Relaxed structures from a DFT study of these cases, among others:
- the reaction HBr(g) → HBr(surface, split or whole) on initially bare anatase TiO2(101), after adsorbing 0.9 HBr per nm²
- the reaction HBr(g) → HBr(surface, split or whole) on initially bare anatase TiO2(101), after adsorbing 1.7 HBr per nm²
- the removal of one surface atom as H2O(g) on initially bare anatase TiO2(101), after adsorbing 1.7 HBr per nm²
- the reaction HBr(g) → HBr(surface, split or whole) on initially bare anatase TiO2(101), after adsorbing 2.6 HBr per nm²
- the removal of one surface atom as H2O(g) on initially bare anatase TiO2(101), after adsorbing 2.6 HBr per nm²
- the reaction HBr(g) → HBr(surface, split or whole) on initially bare anatase TiO2(101), after adsorbing 3.4 HBr per nm²
- the removal of one surface atom as H2O(g) on initially bare anatase TiO2(101), after adsorbing 3.4 HBr per nm²
- the reaction HBr(g) → HBr(surface, split or whole) on initially bare anatase TiO2(101), after adsorbing 5.2 HBr per nm²

They can include metastable forms and reference structures, such as a clean host or a free molecule. Learned potentials proposed many of the starting structures, and made any amorphous part.

The surface at one coverage (Br9H9O96Ti48), relaxed in r2SCAN+rVV10 with the first 36 atoms held:
162
Lattice="11.3252 0 0 0 10.2475 0 0 0 32" pbc="T T F"
O 3.773 1.525 2
O 7.548 1.525 2
O 11.323 1.525 2
O 1.885 6.649 2
O 5.661 6.649 2
O 9.436 6.649 2
O 1.886 3.627 2.66
O 5.661 3.627 2.66
O 9.436 3.627 2.66
O 3.773 8.751 2.66
O 7.548 8.751 2.66
O 11.323 8.751 2.66
Ti 3.774 3.12 2.878
Ti 7.549 3.12 2.878
Ti 11.324 3.12 2.878
Ti 1.886 8.243 2.878
Ti 5.661 8.243 2.878
Ti 9.436 8.243 2.878
Ti 3.773 0.345 3.408
Ti 7.548 0.345 3.408
Ti 11.323 0.345 3.408
O 3.773 5.083 3.402
O 7.548 5.083 3.402
O 11.323 5.083 3.402
Ti 1.885 5.469 3.408
Ti 5.66 5.469 3.408
Ti 9.435 5.469 3.408
O 1.886 10.207 3.402
O 5.661 10.207 3.402
O 9.436 10.207 3.402
O 3.773 2.171 4.378
O 7.549 2.171 4.378
O 11.324 2.171 4.378
O 1.886 7.295 4.378
O 5.661 7.295 4.378
O 9.436 7.295 4.378
O 1.886 5.049 5.458
O 5.661 5.049 5.457
O 9.436 5.05 5.456
O -0.001 10.163 5.471
O 3.773 10.161 5.468
O 7.548 10.162 5.47
Ti 7.55 1.649 6.305
Ti 11.322 1.649 6.302
Ti 3.773 1.664 6.3
Ti 1.884 6.787 6.291
Ti 5.664 6.79 6.291
Ti 9.435 6.791 6.29
O 1.886 2.063 6.39
O 5.66 2.062 6.389
O 9.437 2.064 6.387
O 3.774 7.204 6.378
O 7.548 7.203 6.385
O 11.324 7.203 6.384
O -0.001 3.566 6.923
O 3.773 3.562 6.922
O 7.548 3.565 6.922
Ti 1.881 3.92 7.038
Ti 5.665 3.921 7.032
Ti 9.436 3.921 7.032
O 1.887 8.69 6.96
O 5.66 8.69 6.961
O 9.436 8.69 6.961
Ti 3.773 9.05 7.036
Ti 11.324 9.049 7.063
Ti 7.549 9.053 7.061
O 1.89 5.762 7.838
O 5.656 5.76 7.837
O 9.437 5.761 7.835
O 3.772 0.622 7.853
O 7.551 0.628 7.858
O 11.321 0.628 7.857
O 1.887 3.579 8.97
O 5.661 3.576 8.967
O 9.435 3.579 8.965
O 0.005 8.691 9.019
O 3.772 8.681 9.025
O 7.544 8.691 9.018
Ti 3.773 0.267 9.749
Ti 1.885 5.396 9.726
Ti 5.662 5.399 9.725
Ti 9.436 5.405 9.723
Ti 7.551 0.234 9.777
Ti 11.321 0.238 9.765
O 1.886 0.632 9.894
O 5.66 0.632 9.89
O 9.436 0.626 9.901
O 0.003 5.798 9.869
O 3.773 5.802 9.87
O 7.545 5.795 9.869
O 7.551 2.124 10.429
O 11.321 2.124 10.432
O 3.774 2.117 10.451
O 1.893 7.239 10.532
O 5.653 7.237 10.526
O 9.436 7.243 10.507
Ti 1.877 2.476 10.598
Ti 5.669 2.478 10.584
Ti 9.436 2.484 10.58
Ti 3.773 7.621 10.618
Ti 0 7.606 10.664
Ti 7.548 7.611 10.656
O 1.895 4.34 11.291
O 5.646 4.335 11.285
O 9.443 4.342 11.282
O 0.005 9.467 11.373
O 3.776 9.471 11.365
O 7.538 9.464 11.377
O 1.853 2.193 12.505
O 5.702 2.186 12.504
O 9.428 2.202 12.504
O 0.002 7.318 12.575
O 7.543 7.308 12.562
O 3.775 7.339 12.65
Ti 1.854 4.031 13.156
Ti 5.7 4.045 13.153
Ti 9.436 4.058 13.153
Ti 3.772 9.201 13.223
O 3.773 4.402 13.264
O 7.558 4.442 13.252
O 11.319 4.442 13.265
Ti 7.547 9.127 13.285
Ti 11.32 9.142 13.258
O 1.889 9.514 13.427
O 5.657 9.521 13.43
O 9.432 9.517 13.404
O 7.546 0.734 13.993
O 11.319 0.745 13.958
O 3.772 0.777 13.967
O 1.885 5.824 14.011
O 5.667 5.822 14.006
O 9.437 5.848 14.001
Ti 3.772 6.103 14.119
Ti 1.869 1.095 14.208
Ti 5.671 1.115 14.177
Ti 9.433 1.104 14.157
Ti 7.557 6.191 14.213
Ti 11.321 6.171 14.235
O 1.873 2.979 14.793
O 5.674 2.995 14.781
O 9.429 2.994 14.782
O 7.557 8.017 14.898
O 11.314 8.032 14.913
H 5.422 3.368 15.647
Br 3.787 8.136 15.598
H 2.057 3.349 15.674
H 9.431 3.34 15.686
H 11.302 8.32 15.843
H 7.583 8.217 15.896
Br 1.807 0.564 16.549
Br 9.481 0.594 16.518
Br 3.777 4.887 16.466
Br 7.567 5.308 16.49
Br 11.32 5.28 16.473
Br 5.643 0.67 16.583
O 7.63 8.412 17.441
H 7.347 9.336 17.531
H 6.937 7.883 17.882
H 4.575 6.267 18.095
H 9.428 8.193 18.159
Br 10.804 8.197 18.586
Br 5.031 7.147 19.156
